{"compound": "NaSn2Cl5", "space_group": "Pnnm, no. 58", "method": "r2SCAN+rVV10", "rms displacement at 298 K (Na, a) [Å]": 0.206, "rms displacement at 298 K (Na, b) [Å]": 0.167, "rms displacement at 298 K (Na, c) [Å]": 0.149, "rms displacement at 298 K (Sn, a) [Å]": 0.143, "rms displacement at 298 K (Sn, b) [Å]": 0.149, "rms displacement at 298 K (Sn, c) [Å]": 0.157}
{"compound": "orthorhombic YFeO3", "space_group": "Pnma", "method": "r2SCAN+U", "rms displacement at 298 K (Y, a) [Å]": 0.063, "rms displacement at 298 K (Y, b) [Å]": 0.073, "rms displacement at 298 K (Y, c) [Å]": 0.070, "rms displacement at 298 K (Fe, a) [Å]": 0.063, "rms displacement at 298 K (Fe, b) [Å]": 0.061, "rms displacement at 298 K (Fe, c) [Å]": 0.063}
{"compound": "CuZnP2O7", "space_group": "P-1", "method": "r2SCAN", "rms displacement at 298 K (Cu, a) [Å]": 0.069, "rms displacement at 298 K (Cu, b) [Å]": 0.075, "rms displacement at 298 K (Cu, c) [Å]": 0.109, "rms displacement at 298 K (Zn, a) [Å]": 0.088, "rms displacement at 298 K (Zn, b) [Å]": 0.082, "rms displacement at 298 K (Zn, c) [Å]": 0.100}
{"compound": "CoMoO3(SeO3)·H2O", "space_group": "P-1, no. 2", "method": "r2SCAN+U", "rms displacement at 298 K (O, a) [Å]": 0.108, "rms displacement at 298 K (O, b) [Å]": 0.118, "rms displacement at 298 K (O, c) [Å]": 0.118}
{"compound": "Ca2BiInO6", "space_group": "R-3, no. 148", "method": "r2SCAN", "rms displacement at 298 K (Ca, c) [Å]": 0.127, "rms displacement at 298 K (Ca, perpendicular to c) [Å]": 0.086, "rms displacement at 298 K (Bi, c) [Å]": 0.067, "rms displacement at 298 K (Bi, perpendicular to c) [Å]": 0.059, "rms displacement at 298 K (In, c) [Å]": 0.072, "rms displacement at 298 K (In, perpendicular to c) [Å]": 0.063}
{"compound": "MgSeO3·2H2O", "space_group": "P21/c, no. 14", "method": "r2SCAN", "rms displacement at 298 K (Mg, a) [Å]": 0.085, "rms displacement at 298 K (Mg, b) [Å]": 0.088, "rms displacement at 298 K (Mg, c) [Å]": 0.097, "rms displacement at 298 K (H, a) [Å]": 0.164, "rms displacement at 298 K (H, b) [Å]": 0.164, "rms displacement at 298 K (H, c) [Å]": 0.168}
{"compound": "SrLa2S2F4", "space_group": "I4/mmm, no. 139", "method": "r2SCAN", "rms displacement at 298 K (Sr, c) [Å]": 0.082, "rms displacement at 298 K (Sr, perpendicular to c) [Å]": 0.076, "rms displacement at 298 K (La, c) [Å]": 0.079, "rms displacement at 298 K (La, perpendicular to c) [Å]": 0.073, "rms displacement at 298 K (S, c) [Å]": 0.083, "rms displacement at 298 K (S, perpendicular to c) [Å]": 0.083}
{"compound": "GeSi", "space_group": "C2/m", "method": "r2SCAN", "rms displacement at 298 K (Ge, a) [Å]": 0.083, "rms displacement at 298 K (Ge, b) [Å]": 0.083, "rms displacement at 298 K (Ge, c) [Å]": 0.081, "rms displacement at 298 K (Si, a) [Å]": 0.084, "rms displacement at 298 K (Si, b) [Å]": 0.084, "rms displacement at 298 K (Si, c) [Å]": 0.079}
{"compound": "FrNiAlF6", "space_group": "Imma, no. 74", "method": "r2SCAN+U", "rms displacement at 298 K (Al, a) [Å]": 0.068, "rms displacement at 298 K (Al, b) [Å]": 0.079, "rms displacement at 298 K (Al, c) [Å]": 0.076, "rms displacement at 298 K (F, a) [Å]": 0.108, "rms displacement at 298 K (F, b) [Å]": 0.110, "rms displacement at 298 K (F, c) [Å]": 0.110}
{"compound": "Al2SnTe", "space_group": "I-42d, no. 122", "method": "r2SCAN+rVV10", "rms displacement at 298 K (Al, c) [Å]": 0.118, "rms displacement at 298 K (Al, perpendicular to c) [Å]": 0.118, "rms displacement at 298 K (Sn, c) [Å]": 0.112, "rms displacement at 298 K (Sn, perpendicular to c) [Å]": 0.112, "rms displacement at 298 K (Te, c) [Å]": 0.105, "rms displacement at 298 K (Te, perpendicular to c) [Å]": 0.106}
{"compound": "CuAuIn2Te4", "space_group": "I-4", "method": "r2SCAN+rVV10", "rms displacement at 298 K (Te, c) [Å]": 0.125, "rms displacement at 298 K (Te, perpendicular to c) [Å]": 0.121}
{"compound": "CoGe2", "space_group": "Cmce, no. 64", "method": "r2SCAN", "rms displacement at 298 K (Co, a) [Å]": 0.067, "rms displacement at 298 K (Co, b) [Å]": 0.071, "rms displacement at 298 K (Co, c) [Å]": 0.071, "rms displacement at 298 K (Ge, a) [Å]": 0.076, "rms displacement at 298 K (Ge, b) [Å]": 0.071, "rms displacement at 298 K (Ge, c) [Å]": 0.071}
{"compound": "YBiS3", "space_group": "P21/m", "method": "r2SCAN+rVV10", "rms displacement at 298 K (Y, a) [Å]": 0.094, "rms displacement at 298 K (Y, b) [Å]": 0.084, "rms displacement at 298 K (Y, c) [Å]": 0.119, "rms displacement at 298 K (Bi, a) [Å]": 0.103, "rms displacement at 298 K (Bi, b) [Å]": 0.098, "rms displacement at 298 K (Bi, c) [Å]": 0.120}
{"compound": "Ag6MgF8", "space_group": "R-3, no. 148", "method": "r2SCAN", "rms displacement at 298 K (Ag, c) [Å]": 0.134, "rms displacement at 298 K (Ag, perpendicular to c) [Å]": 0.145, "rms displacement at 298 K (Mg, c) [Å]": 0.098, "rms displacement at 298 K (Mg, perpendicular to c) [Å]": 0.103, "rms displacement at 298 K (F, c) [Å]": 0.150, "rms displacement at 298 K (F, perpendicular to c) [Å]": 0.137}
{"compound": "barytocalcite BaCa(CO3)2", "method": "r2SCAN", "rms displacement at 298 K (Ba, a) [Å]": 0.090, "rms displacement at 298 K (Ba, b) [Å]": 0.098, "rms displacement at 298 K (Ba, c) [Å]": 0.101, "rms displacement at 298 K (Ca, a) [Å]": 0.089, "rms displacement at 298 K (Ca, b) [Å]": 0.082, "rms displacement at 298 K (Ca, c) [Å]": 0.090}
{"compound": "SrSn(PO4)2", "space_group": "C2/c, no. 15", "method": "r2SCAN", "rms displacement at 298 K (Sr, a) [Å]": 0.088, "rms displacement at 298 K (Sr, b) [Å]": 0.101, "rms displacement at 298 K (Sr, c) [Å]": 0.100, "rms displacement at 298 K (Sn, a) [Å]": 0.066, "rms displacement at 298 K (Sn, b) [Å]": 0.065, "rms displacement at 298 K (Sn, c) [Å]": 0.069}
{"compound": "CaAl2O(BO3)2", "space_group": "R-3c", "method": "r2SCAN", "rms displacement at 298 K (O, c) [Å]": 0.119, "rms displacement at 298 K (O, perpendicular to c) [Å]": 0.097}
{"compound": "NaCaSiO3(OH)", "space_group": "P21, no. 4", "method": "r2SCAN", "rms displacement at 298 K (H, a) [Å]": 0.141, "rms displacement at 298 K (H, b) [Å]": 0.140, "rms displacement at 298 K (H, c) [Å]": 0.138, "rms displacement at 298 K (Si, a) [Å]": 0.072, "rms displacement at 298 K (Si, b) [Å]": 0.075, "rms displacement at 298 K (Si, c) [Å]": 0.072}
{"compound": "CaAl4Te7", "space_group": "Pmn21, no. 31", "method": "r2SCAN+rVV10", "rms displacement at 298 K (Te, a) [Å]": 0.118, "rms displacement at 298 K (Te, b) [Å]": 0.133, "rms displacement at 298 K (Te, c) [Å]": 0.126}
{"compound": "BaLaBiNiO6", "space_group": "P1, no. 1", "method": "r2SCAN+U", "rms displacement at 298 K (Bi, a) [Å]": 0.062, "rms displacement at 298 K (Bi, b) [Å]": 0.061, "rms displacement at 298 K (Bi, c) [Å]": 0.060, "rms displacement at 298 K (Ni, a) [Å]": 0.072, "rms displacement at 298 K (Ni, b) [Å]": 0.072, "rms displacement at 298 K (Ni, c) [Å]": 0.069}
{"compound": "Sr2NH", "space_group": "R-3m, no. 166", "method": "r2SCAN", "rms displacement at 298 K (Sr, c) [Å]": 0.094, "rms displacement at 298 K (Sr, perpendicular to c) [Å]": 0.090, "rms displacement at 298 K (N, c) [Å]": 0.110, "rms displacement at 298 K (N, perpendicular to c) [Å]": 0.091, "rms displacement at 298 K (H, c) [Å]": 0.172, "rms displacement at 298 K (H, perpendicular to c) [Å]": 0.191}
{"compound": "Ba3Si6O12N2", "space_group": "P-3, no. 147", "method": "r2SCAN", "rms displacement at 298 K (Ba, c) [Å]": 0.095, "rms displacement at 298 K (Ba, perpendicular to c) [Å]": 0.096, "rms displacement at 298 K (Si, c) [Å]": 0.073, "rms displacement at 298 K (Si, perpendicular to c) [Å]": 0.065, "rms displacement at 298 K (O, c) [Å]": 0.086, "rms displacement at 298 K (O, perpendicular to c) [Å]": 0.093}
{"compound": "SrBON", "space_group": "P21/c", "method": "r2SCAN", "rms displacement at 298 K (O, a) [Å]": 0.092, "rms displacement at 298 K (O, b) [Å]": 0.086, "rms displacement at 298 K (O, c) [Å]": 0.113, "rms displacement at 298 K (N, a) [Å]": 0.080, "rms displacement at 298 K (N, b) [Å]": 0.072, "rms displacement at 298 K (N, c) [Å]": 0.110}
{"compound": "Bi2MgO4", "space_group": "C2/m, no. 12", "method": "r2SCAN", "rms displacement at 298 K (Bi, a) [Å]": 0.094, "rms displacement at 298 K (Bi, b) [Å]": 0.080, "rms displacement at 298 K (Bi, c) [Å]": 0.098, "rms displacement at 298 K (Mg, a) [Å]": 0.088, "rms displacement at 298 K (Mg, b) [Å]": 0.101, "rms displacement at 298 K (Mg, c) [Å]": 0.093}
{"compound": "HoSeF", "space_group": "Pnma, no. 62", "method": "r2SCAN", "rms displacement at 298 K (F, a) [Å]": 0.159, "rms displacement at 298 K (F, b) [Å]": 0.080, "rms displacement at 298 K (F, c) [Å]": 0.123}
{"compound": "KAl(CO3)2", "space_group": "R-3, no. 148", "method": "r2SCAN", "rms displacement at 298 K (O, c) [Å]": 0.116, "rms displacement at 298 K (O, perpendicular to c) [Å]": 0.080}
{"compound": "BaMg2Ge2", "space_group": "I4/mmm, no. 139", "method": "r2SCAN", "rms displacement at 298 K (Ba, c) [Å]": 0.101, "rms displacement at 298 K (Ba, perpendicular to c) [Å]": 0.100, "rms displacement at 298 K (Mg, c) [Å]": 0.101, "rms displacement at 298 K (Mg, perpendicular to c) [Å]": 0.100, "rms displacement at 298 K (Ge, c) [Å]": 0.090, "rms displacement at 298 K (Ge, perpendicular to c) [Å]": 0.096}
{"compound": "2H-TaSe2", "space_group": "P63/mmc", "method": "r2SCAN+rVV10", "rms displacement at 298 K (Ta, c) [Å]": 0.093, "rms displacement at 298 K (Ta, perpendicular to c) [Å]": 0.073, "rms displacement at 298 K (Se, c) [Å]": 0.088, "rms displacement at 298 K (Se, perpendicular to c) [Å]": 0.082}
{"compound": "Ba7Pt(BO3)6", "space_group": "R-3", "method": "r2SCAN", "rms displacement at 298 K (O, c) [Å]": 0.099, "rms displacement at 298 K (O, perpendicular to c) [Å]": 0.106}
{"compound": "SrAuIn", "space_group": "Pnma, no. 62", "method": "r2SCAN", "rms displacement at 298 K (In, a) [Å]": 0.115, "rms displacement at 298 K (In, b) [Å]": 0.105, "rms displacement at 298 K (In, c) [Å]": 0.104}
{"compound": "La3InS6", "space_group": "P21212, no. 18", "method": "r2SCAN", "rms displacement at 298 K (La, a) [Å]": 0.092, "rms displacement at 298 K (La, b) [Å]": 0.091, "rms displacement at 298 K (La, c) [Å]": 0.082, "rms displacement at 298 K (In, a) [Å]": 0.095, "rms displacement at 298 K (In, b) [Å]": 0.099, "rms displacement at 298 K (In, c) [Å]": 0.129}
{"compound": "Ba2CaF8", "space_group": "Cm", "method": "r2SCAN", "rms displacement at 298 K (F, a) [Å]": 0.131, "rms displacement at 298 K (F, b) [Å]": 0.133, "rms displacement at 298 K (F, c) [Å]": 0.136}